Simulation summary

PBEsol ΔSCF on r2SCAN+rVV10 geometries predicts that a surface Ir atom (bonded to 9 Ir, and to O of the adsorbate; 0.1 Å above the adsorbate-free surface's top heavy atom; one of 2 alike) beside intact adsorbed HCHO on uncovered (111) face of iridium (surface coverage 0.98 nm⁻²) (remark: at best metastable, as a reacted form is lower) has a binding energy of the Ir 4f7/2 photoemission line (zero at the Fermi level, calibrated using one measured line) of 60.59 eV and a binding energy offset of the iridium 4f7/2 photoemission peak from the substrate's own peak of -0.22 eV.